{"compound": "monoclinic ZrO2", "space_group": "P21/c", "system": "N on O's site next to Sc on Zr's site, charge +1, spin 1/2, on the O site with 3 Zr at a mean 2.09 Å, about C1 symmetry, nucleus: O with 2 Zr at 2.03 to 2.12 Å and 1 Sc at 2.12 Å, 2.65 Å from the atom with the most spin", "method": "r2SCAN on HSE06 geometries", "¹⁷O nuclear quadrupole coupling e²Qq/h [MHz]": 0.18, "Voronoi spin population of the atom [electrons]": 0.025}